Calculated properties

According to LAK with a full core hole on r2SCAN geometries, an O atom (of a hydroxyl; neighbours In at 2.23 Å (which has 6 O), In at 2.35 Å (6 O), In at 2.41 Å (6 O); H at 0.971 Å; 0.97 Å from the defect) at interstitial H (charge +1; as a hydroxyl; nearest metals In at 2.5 Å, In at 2.6 Å, In at 2.6 Å, In at 2.9 Å and In at 3.1 Å) in amorphous oxide with a metal composition of In:Ga:Zn = 10:1:1 (1 eV broadening, energy scale calibrated to ZnO's measured peak) (remark: such values missed their lab check; a learned potential made the glass) has an onset energy of the oxygen K-edge NEXAFS spectrum at the 0.25 Mb level of 533.24 eV, an absorption-weighted mean photon energy ⟨E⟩ at the O K edge from 528 to 548 eV of 538.89 eV, a X-ray absorption peak energy E_p (O K edge, 1st of 2 peaks) of 535.5 eV and an energy position of oxygen K-edge XANES peak 2 of 2 of 539.0 eV. At the r2SCAN with half a core hole level, an O atom (neighbours Zn at 1.87 Å (which has 4 O), Zn at 1.87 Å (4 O), Zn at 1.93 Å (4 O)) in amorphous oxide with a metal composition of In:Ga:Zn = 5:1:6 (defect-free, quenched sample 3, 1 eV broadening, energy scale calibrated to ZnO's measured peak) (remark: such values missed their lab check; a learned potential made the glass) shows an onset energy of the oxygen K-edge NEXAFS spectrum at the 0.25 Mb level of 531.38 eV, an absorption-weighted mean photon energy ⟨E⟩ at the O K edge from 528 to 548 eV of 538.97 eV, a X-ray absorption peak energy E_p (O K edge, 1st of 3 peaks) of 536.4 eV, an energy position of oxygen K-edge XANES peak 2 of 3 of 542.3 eV and an O K-edge XAS peak energy E_peak (3rd of 3) of 546.1 eV. According to r2SCAN with a full core hole, an O atom (neighbours Zn at 1.93 Å (which has 4 O), Zn at 1.96 Å (4 O), Zn at 2.00 Å (4 O), In at 2.26 Å (6 O)) in non-crystalline In-Zn oxide of metal composition In:Zn = 1:3 (defect-free, quenched sample 3, 1 eV broadening, energy scale calibrated to ZnO's measured peak) (remark: such values missed their lab check; a learned potential made the glass) has an onset energy of the oxygen K-edge NEXAFS spectrum at the 0.25 Mb level of 532.15 eV, an absorption-weighted mean photon energy ⟨E⟩ at the O K edge from 528 to 548 eV of 538.58 eV, a X-ray absorption peak energy E_p (O K edge, 1st of 3 peaks) of 533.9 eV, an energy position of oxygen K-edge XANES peak 2 of 3 of 536.1 eV and an O K-edge XAS peak energy E_peak (3rd of 3) of 539.7 eV. According to r2SCAN with a full core hole, an O atom (neighbours Zn at 1.97 Å (which has 4 O), Zn at 2.05 Å (4 O), Zn at 2.06 Å (5 O), In at 2.09 Å (5 O)) in amorphous InGaZnO4 (defect-free, quenched sample 1, 1 eV broadening, energy scale calibrated to ZnO's measured peak) (remark: such values missed their lab check; a learned potential made the glass) has an onset energy of the oxygen K-edge NEXAFS spectrum at the 0.25 Mb level of 532.05 eV, an absorption-weighted mean photon energy ⟨E⟩ at the O K edge from 528 to 548 eV of 538.44 eV, a X-ray absorption peak energy E_p (O K edge, 1st of 3 peaks) of 534.9 eV, an energy position of oxygen K-edge XANES peak 2 of 3 of 537.2 eV and an O K-edge XAS peak energy E_peak (3rd of 3) of 543.8 eV. According to LAK with a full core hole on r2SCAN geometries, an O atom (neighbours Zn at 2.02 Å (which has 5 O), Zn at 2.04 Å (4 O), In at 2.17 Å (6 O), In at 2.21 Å (5 O)) in amorphous oxide with a metal composition of In:Ga:Zn = 4:2:3 (defect-free, quenched sample 3, 1 eV broadening, energy scale calibrated to ZnO's measured peak) (remark: such values missed their lab check; a learned potential made the glass) has an onset energy of the oxygen K-edge NEXAFS spectrum at the 0.25 Mb level of 531.66 eV, an absorption-weighted mean photon energy ⟨E⟩ at the O K edge from 528 to 548 eV of 538.37 eV, a X-ray absorption peak energy E_p (O K edge, 1st of 4 peaks) of 533.3 eV, an energy position of oxygen K-edge XANES peak 2 of 4 of 537.0 eV, an O K-edge XAS peak energy E_peak (3rd of 4) of 538.9 eV and a X-ray absorption peak energy E_p (O K edge, 4th of 4 peaks) of 542.1 eV. According to r2SCAN with half a core hole, a random O atom in amorphous In-Ga-Zn oxide (In:Ga:Zn = 1:3:6) (defect-free) (remark: such values missed their lab check; a learned potential made the glass) has an O K-edge absorption onset averaged over the 5 sites bonded to 1 Ga and 3 Zn (0.25 Mb threshold, 1 eV broadening, calibrated to the measured ZnO peak) of 532.54 eV, an onset energy E_onset of the O K absorption edge at 0.25 Mb (average of the 6 sites with a first coordination shell of 1 In, 1 Ga and 2 Zn, 1 eV broadening, calibrated against the measured ZnO peak) of 532.06 eV, an O K-edge absorption onset averaged over the 3 sites bonded to 1 In and 3 Zn (0.25 Mb threshold, 1 eV broadening, calibrated to the measured ZnO peak) of 531.81 eV, an intensity-weighted mean energy of O K-edge absorption in the 528–548 eV range, averaged over 32 sites, with spectra broadened by 1 eV and calibrated to the measured peak of ZnO of 538.94 eV, an O K-edge NEXAFS centroid position over 528–548 eV, lowest among 32 sites, after broadening by 1 eV and aligning to the peak measured for ZnO of 538.37 eV and a centre of gravity of the oxygen K-edge X-ray absorption from 528 to 548 eV, with 1 eV broadening and the energy scale set by the measured ZnO peak, largest of 32 site values of 539.20 eV. At the r2SCAN with a full core hole level, an O atom (neighbours Ga at 1.86 Å (which has 5 O), In at 2.10 Å (5 O), In at 2.17 Å (6 O), Ga at 2.31 Å (5 O)) in amorphous In-Ga oxide (In:Ga = 1:1) (defect-free, quenched sample 2, 1 eV broadening, energy scale calibrated to ZnO's measured peak) (remark: such values missed their lab check; a learned potential made the glass) shows an onset energy of the oxygen K-edge NEXAFS spectrum at the 0.25 Mb level of 531.87 eV, an absorption-weighted mean photon energy ⟨E⟩ at the O K edge from 528 to 548 eV of 538.57 eV, a X-ray absorption peak energy E_p (O K edge, 1st of 3 peaks) of 533.3 eV, an energy position of oxygen K-edge XANES peak 2 of 3 of 535.1 eV and an O K-edge XAS peak energy E_peak (3rd of 3) of 538.6 eV. At the r2SCAN with a full core hole level, an O atom (of a hydroxyl; neighbours Ga at 1.87 Å (which has 4 O), In at 2.13 Å (5 O); H at 1.001 Å; 1.0 Å from the defect) at interstitial H (charge +1; as a hydroxyl; nearest metals In at 2.5 Å, Ga at 2.5 Å, In at 2.6 Å, Ga at 3.0 Å and Ga at 3.0 Å) in amorphous In-Ga-Zn oxide (In:Ga:Zn = 1:2:1) (1 eV broadening, energy scale calibrated to ZnO's measured peak) (remark: such values missed their lab check; a learned potential made the glass; includes a lasting rearrangement of the glass) shows an onset energy of the oxygen K-edge NEXAFS spectrum at the 0.25 Mb level of 533.61 eV, an absorption-weighted mean photon energy ⟨E⟩ at the O K edge from 528 to 548 eV of 539.56 eV, a X-ray absorption peak energy E_p (O K edge, 1st of 2 peaks) of 534.8 eV and an energy position of oxygen K-edge XANES peak 2 of 2 of 538.3 eV. According to r2SCAN with a full core hole, an O atom (neighbours Zn at 2.00 Å (which has 4 O), In at 2.13 Å (6 O), In at 2.13 Å (6 O), In at 2.61 Å (6 O)) in amorphous In-Ga-Zn oxide (In:Ga:Zn = 2:1:2) (defect-free, quenched sample 3, 1 eV broadening, energy scale calibrated to ZnO's measured peak) (remark: such values missed their lab check; a learned potential made the glass) has an onset energy of the oxygen K-edge NEXAFS spectrum at the 0.25 Mb level of 531.36 eV, an absorption-weighted mean photon energy ⟨E⟩ at the O K edge from 528 to 548 eV of 538.25 eV, a X-ray absorption peak energy E_p (O K edge, 1st of 3 peaks) of 532.8 eV, an energy position of oxygen K-edge XANES peak 2 of 3 of 537.7 eV and an O K-edge XAS peak energy E_peak (3rd of 3) of 539.6 eV. According to r2SCAN with a full core hole, an O atom (neighbours Ga at 1.82 Å (which has 4 O), In at 2.18 Å (6 O), In at 2.21 Å (6 O); 2.76 Å from the defect) at an O vacancy (charge 0; the missing O was bonded to 2 In and 1 Zn; nearest metals In at 1.4 Å, In at 2.1 Å, Zn at 2.2 Å, In at 3.2 Å and Zn at 3.3 Å) in amorphous oxide with a metal composition of In:Ga:Zn = 5:1:3 (1 eV broadening, energy scale calibrated to ZnO's measured peak) (remark: such values missed their lab check; a learned potential made the glass) has an onset energy of the oxygen K-edge NEXAFS spectrum at the 0.25 Mb level of 532.14 eV, an absorption-weighted mean photon energy ⟨E⟩ at the O K edge from 528 to 548 eV of 538.02 eV, a X-ray absorption peak energy E_p (O K edge, 1st of 2 peaks) of 534.0 eV and an energy position of oxygen K-edge XANES peak 2 of 2 of 539.2 eV. At the LAK with a full core hole on r2SCAN geometries level, an O atom (of a hydroxyl; neighbours Zn at 2.01 Å (which has 4 O), Zn at 2.09 Å (5 O), In at 2.21 Å (6 O); H at 0.974 Å; 0.97 Å from the defect) at interstitial H (charge +1; as a hydroxyl; nearest metals Zn at 2.3 Å, Zn at 2.5 Å, Zn at 2.5 Å, In at 2.6 Å and Ga at 2.7 Å) in amorphous oxide with a metal composition of In:Ga:Zn = 1:1:4 (1 eV broadening, energy scale calibrated to ZnO's measured peak) (remark: such values missed their lab check; a learned potential made the glass) shows an onset energy of the oxygen K-edge NEXAFS spectrum at the 0.25 Mb level of 533.81 eV, an absorption-weighted mean photon energy ⟨E⟩ at the O K edge from 528 to 548 eV of 539.45 eV, a X-ray absorption peak energy E_p (O K edge, 1st of 2 peaks) of 536.0 eV and an energy position of oxygen K-edge XANES peak 2 of 2 of 545.0 eV. According to r2SCAN with a full core hole, an O atom (neighbours Zn at 1.95 Å (which has 4 O), Zn at 2.00 Å (5 O), In at 2.08 Å (5 O), Zn at 2.39 Å (5 O)) in amorphous oxide with a metal composition of In:Ga:Zn = 3:1:2 (defect-free, quenched sample 1, 1 eV broadening, energy scale calibrated to ZnO's measured peak) (remark: such values missed their lab check; a learned potential made the glass) has an onset energy of the oxygen K-edge NEXAFS spectrum at the 0.25 Mb level of 531.33 eV, an absorption-weighted mean photon energy ⟨E⟩ at the O K edge from 528 to 548 eV of 538.46 eV, a X-ray absorption peak energy E_p (O K edge, 1st of 3 peaks) of 535.1 eV, an energy position of oxygen K-edge XANES peak 2 of 3 of 537.4 eV and an O K-edge XAS peak energy E_peak (3rd of 3) of 541.5 eV. According to r2SCAN with a full core hole, the mean spectrum of 32 random O atoms in amorphous oxide with a metal composition of In:Ga:Zn = 1:3:2 (defect-free, 1 eV broadening, energy scale calibrated to ZnO's measured peak) (remark: such values missed their lab check; a learned potential made the glass) has an onset energy of the oxygen K-edge NEXAFS spectrum at the 0.25 Mb level of 532.24 eV, an absorption-weighted mean photon energy ⟨E⟩ at the O K edge from 528 to 548 eV of 538.67 eV and an O K-edge absorption peak energy (single peak) of 534.7 eV. At the r2SCAN with half a core hole level, an O atom (neighbours Ga at 1.82 Å (which has 4 O), In at 2.19 Å (6 O), In at 2.31 Å (6 O), In at 2.41 Å (6 O)) in amorphous In-Ga oxide (In:Ga = 3:1) (defect-free, quenched sample 3, 1 eV broadening, energy scale calibrated to ZnO's measured peak) (remark: such values missed their lab check; a learned potential made the glass) shows an onset energy of the oxygen K-edge NEXAFS spectrum at the 0.25 Mb level of 532.30 eV, an absorption-weighted mean photon energy ⟨E⟩ at the O K edge from 528 to 548 eV of 538.34 eV, a X-ray absorption peak energy E_p (O K edge, 1st of 2 peaks) of 534.3 eV and an energy position of oxygen K-edge XANES peak 2 of 2 of 538.5 eV. At the r2SCAN with a full core hole level, an O atom (neighbours Zn at 1.92 Å (which has 4 O), In at 2.12 Å (5 O), In at 2.14 Å (6 O), In at 2.56 Å (6 O)) in amorphous oxide with a metal composition of In:Ga:Zn = 2:1:1 (defect-free, quenched sample 2, 1 eV broadening, energy scale calibrated to ZnO's measured peak) (remark: such values missed their lab check; a learned potential made the glass) shows an onset energy of the oxygen K-edge NEXAFS spectrum at the 0.25 Mb level of 531.43 eV, an absorption-weighted mean photon energy ⟨E⟩ at the O K edge from 528 to 548 eV of 538.29 eV, a X-ray absorption peak energy E_p (O K edge, 1st of 3 peaks) of 533.3 eV, an energy position of oxygen K-edge XANES peak 2 of 3 of 535.8 eV and an O K-edge XAS peak energy E_peak (3rd of 3) of 537.9 eV. At the r2SCAN with half a core hole level, the mean spectrum of 8 random O atoms in Ga2O3 in the amorphous state (defect-free, quenched sample 2, 1 eV broadening, energy scale calibrated to ZnO's measured peak) (remark: such values missed their lab check; a learned potential made the glass) shows an onset energy of the oxygen K-edge NEXAFS spectrum at the 0.25 Mb level of 532.98 eV, an absorption-weighted mean photon energy ⟨E⟩ at the O K edge from 528 to 548 eV of 539.38 eV, a X-ray absorption peak energy E_p (O K edge, 1st of 2 peaks) of 535.4 eV and an energy position of oxygen K-edge XANES peak 2 of 2 of 538.5 eV.